DFT results

Formula	Symmetry	System	Functional	Result	measured
Cu2MgSiS4	Pmn21	-	DFT-r2SCAN	density 3.43 g/cm³; energy above competing phases 2 meV/atom; cohesive energy 4.09 eV/atom	density = 3.392 g/cm³ (orthorhombic, from X-ray cell)
YOI	P4/nmm	-	r2SCAN+D4	density 5.36 g/cm³; energy above competing phases -113 meV/atom	-
FeBi2	Pnnm	without spin polarization	DFT-r2SCAN	density 11.65 g/cm³; cohesive energy 2.58 eV/atom; states at Fermi level 0.136 per eV per atom	-
PtHg	R-3m	-	DFT-r2SCAN	density 18.16 g/cm³; energy above competing phases 153 meV/atom; cohesive energy 3.00 eV/atom; states at Fermi level 0.42 per eV per atom	-
half-Heusler LiZnSb	-	-	r2SCAN+rVV10	density 5.12 g/cm³; energy above competing phases 15 meV/atom; cohesive energy 2.46 eV/atom	LiZnSb (GaGeLi type, P63mc): density = 5.222 g/cm³
ScPtSi	Pnma	-	DFT-r2SCAN	density 8.96 g/cm³; energy above competing phases -56 meV/atom; cohesive energy 6.06 eV/atom; states at Fermi level 0.37 per eV per atom	-
NaZnSb	P63mc	-	DFT-r2SCAN	density 5.16 g/cm³; energy above competing phases 6 meV/atom; cohesive energy 2.11 eV/atom	-
LaCuCdP2	P3m1	-	BEEF-vdW	density 5.70 g/cm³	-
ordered Hg0.75Cd0.25Te	P-43m	-	r2SCAN+rVV10	density 7.32 g/cm³; energy above competing phases 3 meV/atom; cohesive energy 1.94 eV/atom	-